Formula	Space group	Case	Method	Remark	Result
nickel copper oxide (NiCuO6)	R-3	-	MACE-MPA-0 (machine-learned potential)	-	lowest zone-centre optic mode frequency (negative when imaginary) -118.4 cm-1
lutetium chromium copper oxide (LuCr4Cu3O12)	Im-3	-	DFT-PBEsol	-	lowest zone-centre optic mode frequency (negative when imaginary) 63.44 cm-1
FeCu7 intermetallic	Fm-3m	-	HISS	not the ground state	lowest zone-centre optic mode frequency (negative when imaginary) 96.54 cm-1
FeRh4ZnIn2 intermetallic	P4/mmm	-	DFT (r2SCAN)	-	lowest zone-centre optic mode frequency (negative when imaginary) 89.26 cm-1
CoPtNi2 intermetallic	P4/mmm	-	EAM (force field)	-	lowest zone-centre optic mode frequency (negative when imaginary) 150.6 cm-1
Fe2Ni3Cu intermetallic	P4/mmm	-	EAM (force field)	-	lowest zone-centre optic mode frequency (negative when imaginary) 99.23 cm-1
KIn3As2Se2	P-4m2	-	PET-MAD-S 1.6 (machine-learned potential)	-	lowest zone-centre optic mode frequency (negative when imaginary) 26.66 cm-1
InGa6Sb7	R3m	-	MACE-MPA-0 (machine-learned potential)	-	lowest zone-centre optic mode frequency (negative when imaginary) 23.53 cm-1
ordered Si0.5Ge0.25Sn0.25	Pmm2	(001)-plane biaxial strain: +4.5%	DFT-PBEsol	-	lowest zone-centre optic mode frequency (negative when imaginary) 78.97 cm-1
C20H8S2	P21/c	external pressure of 3 GPa	PET-OMAD-S+D3(BJ) (machine-learned potential)	doubtful: it relaxed to a cell whose proportions differ from the given one's by over 8%	lowest zone-centre optic mode frequency (negative when imaginary) 58.30 cm-1
C4H6N6Se3	C2/c	-	rVV10	-	lowest zone-centre optic mode frequency (negative when imaginary) 34.18 cm-1
Rh4NiCu intermetallic	P3m1	-	PET-OMat-S (machine-learned potential)	-	lowest zone-centre optic mode frequency (negative when imaginary) 58.32 cm-1
CsAgCdS2	I-4m2	-	DFT-PBEsol	-	lowest zone-centre optic mode frequency (negative when imaginary) 47.93 cm-1; reflectance at 589 nm 22.72 %; refractive index at 589 nm 2.783; extinction coefficient at 589 nm 0.304; refractive index at 193 nm 2.125; extinction coefficient at 193 nm 2.022
Y3In3Si	Imm2	-	PET-OMat-S (machine-learned potential)	-	lowest zone-centre optic mode frequency (negative when imaginary) 41.00 cm-1
C7H6N4S	P-1	at 1.5 GPa	r²SCAN+D3(BJ)	-	lowest zone-centre optic mode frequency (negative when imaginary) 62.24 cm-1
FeCu2Au intermetallic	R-3m	-	PET-OMat-S (machine-learned potential)	-	lowest zone-centre optic mode frequency (negative when imaginary) 56.67 cm-1
radium palladium chloride (RaPdCl6)	R-3m	-	BEEF-vdW	-	lowest zone-centre optic mode frequency (negative when imaginary) -34.81 cm-1
β-manganese pyrovanadate	C2/m	(001)-plane biaxial strain: -2.4%	DFT-PBEsol	doubtful: it relaxed to a cell whose proportions differ from the given one's by over 8%	lowest zone-centre optic mode frequency (negative when imaginary) 80.31 cm-1
hcp Cu	P63/mmc	-	MEAM (force field)	-	lowest zone-centre optic mode frequency (negative when imaginary) 110.1 cm-1
MnPtGa2	P4/mmm	-	MACE-MPA-0 (machine-learned potential)	not the ground state	lowest zone-centre optic mode frequency (negative when imaginary) 54.10 cm-1
Cd7S2SeTe4	R3m	-	SevenNet-l3i5 (machine-learned potential)	-	lowest zone-centre optic mode frequency (negative when imaginary) -47.72 cm-1
ZrTe3Se	Ama2	-	SevenNet-l3i5 (machine-learned potential)	-	lowest zone-centre optic mode frequency (negative when imaginary) 44.45 cm-1
magnesium tin sulfide (Mg2SnS4)	P-3m1	-	MACE-MPA-0 (machine-learned potential)	-	lowest zone-centre optic mode frequency (negative when imaginary) 72.42 cm-1
MgCu2-type ScNi2	-	-	DFT-PBEsol	-	lowest zone-centre optic mode frequency (negative when imaginary) 110.8 cm-1